{"formula": "MgHgSeTe", "sg": "R3m", "xc": "DFT-r2SCAN", "lowest optical phonon at the zone centre (negative if imaginary) [cm⁻¹]": 32.33}
{"formula": "HgAu2ZnGa", "sg": "P3m1", "xc": "PBEsol+D3(BJ)", "remark": "doubtful: it includes the strain energy of another functional's geometry", "energy of formation [eV/atom]": -0.08}